Calculated properties

[HSE06-D3//r²SCAN+rVV10] NH2 adsorbed on α-cristobalite SiO2(101) with 4.9 OCH3 per nm², molecular adsorption, coverage 0.61 nm⁻² (remark: not checked against measurements; at best metastable, as a reacted form is lower in r2SCAN+rVV10): adsorbate binding energy Eb (more negative = stronger binding) = -0.27 eV
[ωB97X-D3(BJ)] the gas-phase reaction SiCl(CH3)3 + SiH(OSiH3)3 → SiH(CH3)3 + SiCl(OSiH3)3, second reactant: a molecular model of a hydride; surface modeled: silica: ΔS_rxn at 298 K and 1 bar = 10.9 J/(mol K)
[r²SCAN on r²SCAN+rVV10 geometries] amorphous phase of ZnSnO3, reaction Sn-O + NH3 → Sn-NH2 + H-O of one molecule with one Sn-O bond, one typical site with d(Sn–O) = 2.03 Å, CN(attacked Sn) = 6 O, CN(leaving O) = 1 Zn + 2 Sn, angles at O = 106° and 128° to this bond (remark: not checked against measurements; a learned potential made the glass; other bonds change too; the search is unsure in glasses with a metal; the energy may include a settling of the glass): pre-reaction complex (PRC) formation energy from the free gas molecule and the empty glass host = 1.63 eV
[r²SCAN] amorphous ternary oxide containing gallium and zinc in a mole ratio of 1 to 1, O atom (bonded to 1 Ga and 2 Zn; 2.72 Å from the defect) at interstitial H (charge -1; as H on metal; nearest metals Zn at 1.7 Å, Zn at 1.7 Å, Ga at 3.1 Å, Ga at 3.2 Å and Ga at 3.4 Å) (remark: such values missed their lab check; a learned potential made the glass; usually not the lowest form at this charge): ¹⁷O quadrupole coupling C_Q (eQV_zz/h) = 4.55 MHz, ηQ = 0.48
[LAK on r²SCAN geometries] amorphous ternary oxide containing indium and gallium in a mole ratio of 1 to 5, O atom (bonded to 1 In and 2 Ga; 2.22 Å from the defect) at an O vacancy holding one H (charge -1; as H on metal; the missing O was bonded to 1 In and 2 Ga; nearest metals Ga at 1.3 Å, Ga at 1.8 Å, In at 2.4 Å, Ga at 3.1 Å and Ga at 3.6 Å) (remark: such values missed their lab check; a learned potential made the glass; the structure isn't a minimum in HSE06; it may ionize in a larger cell; metals trap two of the electrons, and in HSE06 such forms are almost never as stable as charge +1): ¹⁷O quadrupole coupling C_Q (eQV_zz/h) = 4.42 MHz
[r²SCAN-D4/SMD//B3LYP-D4] aqueous cleavage of the Si-O bond of Si(OH)3-OGe(OH)3 (a cluster model of SiGe's oxide) by HO2⁻ (keeping its O-O bond), microsolvated by 3 extra waters, 1 mol/L etchant, associative route (remark: this method missed its lab check): ΔG‡ at 25 °C (maximum rise in G from the reactants or any prior minimum) = 54.9 kJ/mol, log10 of the per-bond transition state theory rate in s⁻¹ at 25 °C in 1 M etchant = 3.2
[HSE] 2H-WSe2, P atom occupying a Se lattice site (PSe), total magnetic moment 1 μB for q = 0 and 0 μB for q = -1 (remark: from an extrapolated curve; such barriers missed their lab check, and real ones can be far lower): classical barrier for hole capture at charge state -1 (configuration-coordinate diagram) = 0.15 eV
[r²SCAN-D4/SMD//B3LYP-D4] Ge–Si bond scission in aqueous Ge(OH)3-SiH3, a molecular model of SiGe, by H2O with the aid of NH3, microsolvated by 3 extra waters, 1 mol/L etchant, associative route (remark: this method missed its lab check; the change with temperature is unreliable; ωB97M-V's barriers for Ge and SiGe are far above those from measured etch rates): log10 of the per-bond transition state theory rate in s⁻¹ at 80 °C in 1 M etchant = -5.4
[HSE06 on r²SCAN geometries] amorphous In2O3, O atom (bonded to 4 In; 2.61 Å from the defect) at interstitial H (charge -1; as H on metal; nearest metals In at 2.1 Å, In at 2.2 Å, In at 2.4 Å, In at 2.5 Å and In at 3.2 Å) (remark: such values missed their lab check; a learned potential made the glass; usually not the lowest form at this charge; includes a lasting rearrangement of the glass): ¹⁷O quadrupole coupling C_Q (eQV_zz/h) = -2.50 MHz
[r²SCAN+rVV10] rearranged model of OH-containing a-Ta2O5 with HCl adsorbed at an areal density of 6.3 nm⁻², simulation cell with a 1.27 nm² cross-section parallel to the surface (remark: a rebuilt layer, which a real surface needn't reach; from a provisional projection; one patch of a glass that a learned potential made; the starting surface has a lower form): ICOHP(H-O), mean for added H bonded to 1 O = -8.74 eV, ICOBI-derived mean bond order of H–O bonds formed by added H having 1 O in the first coordination shell = 0.69
[LAK] Si replacing Hf in the TaC(001)/m-HfO2(001)/TaC(001) MIM stack, 3.2 Å from the electrode's outer plane at interface 1, in the monoclinic HfO2, at a site bonded to 1 C + 5 O, 7.5×10¹³ per cm² (remark: one site in one model; the defect moves or rebonds away from this site; includes another atom's leaving its site; includes a wider rearrangement of the stack; its own relaxation would lower it; far spins add noise; not checked against measurements): defect formation energy at the Fermi level of the electrode, relative to Si and hcp Hf = 1.70 eV
[LDA] Ba-substituted polar orthorhombic ZrO2 with Ba on 6.25% of cation sites and 3.12% of the O sites vacant to compensate it, +2% biaxial strain relative to the polar phase's (001) plane, lowest-energy orientation for this phase, one Zr30Ba2O62 SQS cell (remark: not checked against measurements): shortest axis of the pseudocubic unit cell = 4.959 Å, bpc (apc ≤ bpc ≤ cpc) = 5.112 Å, largest pseudocubic lattice parameter = 5.359 Å
[DD-PBE0 on r²SCAN geometries] an extra Au atom in hydrogenated amorphous silicon nitride (SiN:H) with 20% H, Fermi level at mid-gap (remark: not checked against measurements; the glass is a bond-switching model; no lower charge was tried; the guest binds to a flaw of the glass in some cells): energetically favoured charge state = 1 e
[r²SCAN] F-43m GaSb with [Si_Sb] = 1.1×10²¹ cm⁻³ (6.25% of Sb sites), neutral dopants in a periodic supercell, undoped r2SCAN+rVV10 lattice parameters (remark: not checked against measurements): spin-orbit correction to the Fermi level's depth below the valence band maximum of the undoped host with rigid bands at the same hole density = 0.197 eV
[r²SCAN on HSE06 geometries] alpha-quartz GeO2, complex formed by a F atom occupying an O lattice site and an Y atom occupying a Ge lattice site (FO–YGe), charge +1, spin 1/2, about C1 symmetry, nucleus: O with 1 Ge at 1.71 Å and 1 Y at 2.05 Å, 2.85 Å from the atom with the most spin (remark: in a test radical the isotropic part was over 25% off the all-electron value): ¹⁷O isotropic hyperfine coupling constant = -13.8 MHz, A_dip(¹⁷O) (A∥ = A_iso + 2A_dip) = -10.2 MHz
[CCSD(T)//ωB97X-D3(BJ)] gas-phase dissociative electron attachment e⁻ + LaCl3(NHMe2) → LaCl2(NHMe2) + Cl⁻ (remark: not checked against measurements): thermochemical threshold Eth(0 K) = 2.11 eV
[rev-vdW-DF2] Ge(110) with adsorbed H covering the rest of the surface, band of the antisymmetric B-H stretch of BH2 bonded to two Ge (one mode per cell) at the reacting site after the step B2H6(g) → BH3* + BH3(g) (at two bonded surface atoms (bare Ge and bare Ge)), cell covering 1.4 square nanometres (remark: not checked against measurements; the product may have lower forms): IR band intensity per simulation cell (electric field along the surface normal) = 2.6 km/mol
[ωB97M-V/SMD//B3LYP-D4] the first intermediate in the aqueous cleavage of the Si-O bond of Si(OSiH3)(OH)2-OSiH3 (a cluster model of SiO2) by HF2⁻, 6 further explicit waters, etchant at 1 mol/L, associative path; at this point: adduct: Si-O WBO (bond to leaving group) = 0.58, net atomic charge of the silicon centre from intrinsic atomic orbitals = 1.88 e, IAO charge q(O) of the leaving atom = -1.04 e, Wiberg bond order (WBO) of the new silicon–fluorine bond = 0.41
[r²SCAN ΔSCF on r²SCAN+rVV10 geometries] bare Si(100), with buckled dimers (p(2×2)), Ru atom (in O4Ru; bonded to 4 O) of reacted RuO4 (inserted into a surface Si-Si bond), coverage 0.85 per nm² (remark: not checked against measurements; other products may be lower; less sure, as electrons probably drifted into a level that the hole pulls down; about the mean of a spin-split line; less sure for a transition metal in a compound): Ru 3d5/2 binding energy shift relative to Ru bonded to 4 O in gas-phase RuO4 = -9.69 eV, final-state component ΔE_final of the Ru 3d5/2 shift from Ru bonded to 4 O in RuO4 gas = -3.95 eV
[r²SCAN + Landauer transport] Ag substituting for Al at the Σ5 (310)[001] symmetric tilt grain boundary in L12 Al3Sc, 0.95 solute atoms per nm² (remark: this method missed its lab check on pure metals' clean boundaries; may not be converged): increase in resistance-area product over the clean boundary = 0.070 fΩ m², resistance–area product (RA) = 1.86 fΩ m², mean electron reflection probability = 51.8 %, area-normalised Landauer conductance, G/A = 0.2788 ×10¹⁵ S/m²
[PBEsol on r²SCAN geometries] NbC [Fm-3m], Zn diffusion by exchange with a vacancy, on the Nb sublattice, in a pair with one Nb vacancy (remark: not checked against measurements; the ideal crystal is unstable in this method): Eb(solute–vacancy), with Eb > 0 for attraction = -0.07 eV
[HSE] ordered Hf0.5Zr0.5O2 [Pc], complex formed by a Sr atom occupying a Hf lattice site and a W atom occupying a Hf lattice site (SrHf–WHf), polar orthorhombic phase, Hf and Zr in alternate (001) planes, charge -2, spin 1, about C1 symmetry, nucleus: O with 1 Zr at 1.97 Å, 1 W at 2.00 Å and 1 Sr at 2.26 Å, 2.0 Å from the atom with the most spin: ¹⁷O isotropic hyperfine coupling constant = -0.37 MHz, A_dip(¹⁷O) (A∥ = A_iso + 2A_dip) = -2.87 MHz, eQV_zz/h at the ¹⁷O nucleus = -2.80 MHz, quadrupolar asymmetry parameter ηQ = 0.56, spin-up minus spin-down electron count in the atom's Voronoi cell = 0.084 electrons, net p-electron spin within the atom's projector augmented-wave sphere = 0.030 electrons
[r²SCAN] TiO2 [P42/mnm], rutile-type structure, in tension along [001], other stresses relaxed (remark: past the first instability in r2SCAN): energy relative to the unstrained structure at 1% tensile strain = 1.3 meV per atom, energy relative to the unstrained structure at 2.5% tensile strain = 7.7 meV per atom, energy relative to the unstrained structure at 5% tensile strain = 29.0 meV per atom, energy relative to the unstrained structure at 7.5% tensile strain = 61.2 meV per atom, energy relative to the unstrained structure at 10% tensile strain = 102.1 meV per atom, energy relative to the unstrained structure at 12.5% tensile strain = 150.3 meV per atom
[B2GP-PLYP-D3(BJ)//ωB97X-D3(BJ)] gas-phase dipolar dissociation e⁻ + WF6(thf) → WF6⁻ + THF⁺ + e⁻, thf: tetrahydrofuran (remark: not checked against measurements): thermochemical threshold Eth(0 K) = 6.56 eV